{"compound": "rhombohedral ZnAl4", "space_group": "R-3m, #166", "method": "r2SCAN", "mass density [g cm⁻³]": 3.67, "signed distance to the hull of all other phases (positive above) [meV atom⁻¹]": 17, "E_coh [eV atom⁻¹]": 3.15, "total DOS at the Fermi energy [per eV per atom]": 0.34}
{"compound": "tetragonal Rb4Si5O12", "space_group": "P-4, #81", "method": "r²SCAN+rVV10", "mass density [g cm⁻³]": 3.34, "signed distance to the hull of all other phases (positive above) [meV atom⁻¹]": 70, "E_coh [eV atom⁻¹]": 5.68}
{"compound": "monoclinic potassium trivanadate (KV3O8)", "space_group": "P21/m, #11", "method": "r²SCAN+rVV10", "mass density [g cm⁻³]": 3.46, "E_coh [eV atom⁻¹]": 5.77}
{"compound": "PbIr2S4", "space_group": "Fd-3m", "method": "r2SCAN", "mass density [g cm⁻³]": 8.06, "signed distance to the hull of all other phases (positive above) [meV atom⁻¹]": 138, "E_coh [eV atom⁻¹]": 4.55}
{"compound": "triclinic Ag16Al15ReTe8S24", "space_group": "P1, #1", "system": "NM calculation", "method": "r²SCANh", "mass density [g cm⁻³]": 4.57}
{"compound": "Ag8Hg4Sn3MoTe8Se8", "space_group": "C2", "method": "r²SCAN+rVV10", "mass density [g cm⁻³]": 6.56, "signed distance to the hull of all other phases (positive above) [meV atom⁻¹]": 105, "E_coh [eV atom⁻¹]": 2.86}
{"compound": "trigonal KNb24C12O8", "space_group": "P-3m1, #164", "method": "r2SCAN", "mass density [g cm⁻³]": 6.51, "signed distance to the hull of all other phases (positive above) [meV atom⁻¹]": 40, "E_coh [eV atom⁻¹]": 7.18, "total DOS at the Fermi energy [per eV per atom]": 0.28}
{"compound": "rhombohedral Ca2Fe9Al8", "space_group": "R-3m, #166", "method": "r2SCAN", "mass density [g cm⁻³]": 4.70, "signed distance to the hull of all other phases (positive above) [meV atom⁻¹]": 70, "E_coh [eV atom⁻¹]": 4.14, "total DOS at the Fermi energy [per eV per atom]": 0.57}
{"compound": "tetragonal W2P", "space_group": "P4/nmm, #129", "method": "LDA", "mass density [g cm⁻³]": 15.52, "signed distance to the hull of all other phases (positive above) [meV atom⁻¹]": 132, "total DOS at the Fermi energy [per eV per atom]": 0.43}
{"compound": "Rb3W2O8", "space_group": "C2/c", "method": "r2SCAN", "mass density [g cm⁻³]": 4.81, "signed distance to the hull of all other phases (positive above) [meV atom⁻¹]": 100, "E_coh [eV atom⁻¹]": 5.33}
{"compound": "LuZn(PO4)(SO4)", "space_group": "I-4m2", "method": "r2SCAN", "mass density [g cm⁻³]": 5.39, "signed distance to the hull of all other phases (positive above) [meV atom⁻¹]": 76, "E_coh [eV atom⁻¹]": 5.24}
{"compound": "Ag4Hg4V3O12(AsO4)", "space_group": "C2", "method": "r2SCAN", "mass density [g cm⁻³]": 7.05}
{"compound": "TiNbN2", "space_group": "P4/mmm", "method": "r2SCAN", "mass density [g cm⁻³]": 6.90, "signed distance to the hull of all other phases (positive above) [meV atom⁻¹]": 119, "E_coh [eV atom⁻¹]": 6.69, "total DOS at the Fermi energy [per eV per atom]": 0.44}
{"compound": "Nb5Se4", "space_group": "I4/m", "method": "r2SCAN", "mass density [g cm⁻³]": 7.60, "signed distance to the hull of all other phases (positive above) [meV atom⁻¹]": 12, "E_coh [eV atom⁻¹]": 5.50, "total DOS at the Fermi energy [per eV per atom]": 0.53}
{"compound": "trigonal RbLiCuPO4", "space_group": "P32, #145", "method": "r2SCAN", "mass density [g cm⁻³]": 3.81, "signed distance to the hull of all other phases (positive above) [meV atom⁻¹]": 124, "E_coh [eV atom⁻¹]": 4.64}
{"compound": "monoclinic KLiMgTe2", "space_group": "P21/c, #14", "method": "r2SCAN", "mass density [g cm⁻³]": 3.42, "signed distance to the hull of all other phases (positive above) [meV atom⁻¹]": -35, "E_coh [eV atom⁻¹]": 2.97}
{"compound": "monoclinic ZnSb2F8", "space_group": "C2/m, #12", "method": "r²SCAN+rVV10", "mass density [g cm⁻³]": 4.93, "signed distance to the hull of all other phases (positive above) [meV atom⁻¹]": 23, "E_coh [eV atom⁻¹]": 3.79}
{"compound": "triclinic TlCrGeSeS3", "space_group": "P-1, #2", "method": "r2SCAN", "mass density [g cm⁻³]": 4.57, "signed distance to the hull of all other phases (positive above) [meV atom⁻¹]": 36, "E_coh [eV atom⁻¹]": 3.61}
{"compound": "cubic Cs2LiSbCl6", "space_group": "Fm-3m, #225", "method": "r²SCAN+rVV10", "mass density [g cm⁻³]": 3.57, "signed distance to the hull of all other phases (positive above) [meV atom⁻¹]": -3, "E_coh [eV atom⁻¹]": 3.23}
{"compound": "triclinic MnTiV4O14", "space_group": "P-1, #2", "method": "r²SCAN+U", "mass density [g cm⁻³]": 2.76, "signed distance to the hull of all other phases (positive above) [meV atom⁻¹]": 8}
{"compound": "rhombohedral niobium indium carbide (Nb2InC)", "space_group": "R-3m, #166", "lab value": "Nb2InC (P63/mmc): density = 8.3 g/cm³ (theoretical density from lattice parameters)", "method": "r2SCAN", "mass density [g cm⁻³]": 7.96, "E_coh [eV atom⁻¹]": 6.20, "total DOS at the Fermi energy [per eV per atom]": 0.429}
{"compound": "orthorhombic Nb2GeB3", "space_group": "Cmcm, #63", "method": "r2SCAN", "mass density [g cm⁻³]": 7.39, "signed distance to the hull of all other phases (positive above) [meV atom⁻¹]": 95, "E_coh [eV atom⁻¹]": 6.47, "total DOS at the Fermi energy [per eV per atom]": 0.32}
{"compound": "Ca2PtSi3", "space_group": "Fmmm", "method": "r2SCAN", "mass density [g cm⁻³]": 4.79, "signed distance to the hull of all other phases (positive above) [meV atom⁻¹]": 7, "E_coh [eV atom⁻¹]": 4.82, "total DOS at the Fermi energy [per eV per atom]": 0.33}
{"compound": "monoclinic Zr6Sn2C", "space_group": "P21/c, #14", "method": "r2SCAN", "mass density [g cm⁻³]": 6.85, "signed distance to the hull of all other phases (positive above) [meV atom⁻¹]": 136, "E_coh [eV atom⁻¹]": 5.86, "total DOS at the Fermi energy [per eV per atom]": 0.49}
{"compound": "monoclinic Sr5Rh16O32", "space_group": "Cm, #8", "method": "r2SCAN", "mass density [g cm⁻³]": 5.80, "signed distance to the hull of all other phases (positive above) [meV atom⁻¹]": 76, "E_coh [eV atom⁻¹]": 4.85, "total DOS at the Fermi energy [per eV per atom]": 0.23}
{"compound": "clausthalite (lead selenide)", "lab value": "density = 8.15 g/cm³ (cubic)", "method": "vdW-DF3-opt2", "mass density [g cm⁻³]": 8.16, "signed distance to the hull of all other phases (positive above) [meV atom⁻¹]": -306}
{"compound": "rhombohedral thallium arsenic selenide (Tl3AsSe3)", "space_group": "R3m, #160", "lab value": "density = 7.83 g/cm³", "method": "r²SCAN+rVV10", "mass density [g cm⁻³]": 7.38, "signed distance to the hull of all other phases (positive above) [meV atom⁻¹]": 88, "E_coh [eV atom⁻¹]": 2.89}
{"compound": "B3S4Cl", "space_group": "Cmc21", "method": "r2SCAN", "mass density [g cm⁻³]": 1.61, "signed distance to the hull of all other phases (positive above) [meV atom⁻¹]": -6, "E_coh [eV atom⁻¹]": 4.57}
{"compound": "Sc3Hf4Co6", "space_group": "P4/m", "method": "r2SCAN", "mass density [g cm⁻³]": 9.41, "signed distance to the hull of all other phases (positive above) [meV atom⁻¹]": 58, "E_coh [eV atom⁻¹]": 5.38, "total DOS at the Fermi energy [per eV per atom]": 0.41}
{"compound": "cubic Sr3NTe", "space_group": "Pm-3m, #221", "method": "PBEsol", "mass density [g cm⁻³]": 4.94, "signed distance to the hull of all other phases (positive above) [meV atom⁻¹]": 111, "total DOS at the Fermi energy [per eV per atom]": 0.42}
{"compound": "tetragonal Be2SnGe2As2Te", "space_group": "P-4m2, #115", "method": "r2SCAN", "mass density [g cm⁻³]": 5.12, "signed distance to the hull of all other phases (positive above) [meV atom⁻¹]": 77, "E_coh [eV atom⁻¹]": 3.49}
{"compound": "monoclinic NaLi2NbSi4O12", "space_group": "C2, #5", "method": "r2SCAN", "mass density [g cm⁻³]": 3.18, "signed distance to the hull of all other phases (positive above) [meV atom⁻¹]": 18, "E_coh [eV atom⁻¹]": 6.02}